First-principles data

Compound  Space group  Case  Functional  Remark  Result
the aqueous cleavage of the B-O bond of B(OH)2-OSi(OH)3 (a cluster model of borosilicate glass) by water  -  1 further explicit water, in pure water, associative path  ωB97M-V/SMD//B3LYP-D4  this method missed its lab check  gas-phase electronic energy term in the Gibbs free energy barrier ΔG‡ at 25 °C 36.5 kJ/mol; continuum solvation term of the activation Gibbs energy ΔG‡ at 25 °C 0.4 kJ/mol; ZPE correction to the activation free energy at 25 °C 3.0 kJ/mol; ΔH‡_thermal (25 °C, excl. ZPE) -6.3 kJ/mol; −TΔS contribution to ΔG‡ at 25 °C 49.4 kJ/mol
clean Sc2O3(111), bixbyite (D5_3) structure  -  reaction Sc* + Ga(CH3)3(g) → [1 Ga in Sc's place]* + Sc(CH3)3(g) at a top Sc atom (originally bonded to 5 O), 1.67 nm^2 surface supercell  r2SCAN+rVV10  not checked against measurements  calculated reaction energy of the conversion reaction 5.27 eV
hafnon (HfSiO4)  -  Sc_Hf center, charge +1, spin 1, about C1 symmetry, nucleus: O with 1 Si at 1.71 Å, 1 Sc at 2.29 Å and 1 Hf at 2.40 Å, with the most spin  DFT-HSE06  a lower, rearranged state exists  ¹⁷O hyperfine coupling (A_xx + A_yy + A_zz)/3 -23.7 MHz; ¹⁷O anisotropic HFCC A_aniso (A∥ = A_iso + 2A_aniso) -59.9 MHz; eQV_zz/h at the ¹⁷O nucleus -13.0 MHz; EFG asymmetry parameter η 0.43; Voronoi spin population of the atom 0.791 electrons; net s-electron spin within the atom's projector augmented-wave sphere 0.012 electrons
CuAl2  I4/mcm, No. 140  W_Al + O_i defect complex, θ-type cell of 96 sites, r = 3.59 Å, 1 common host neighbour, 4 Al around O  DFT-r2SCAN  not checked against measurements; the interaction reaches far, so further shells and periodic images may matter  pair binding energy (positive when binding is favorable) 0.212 eV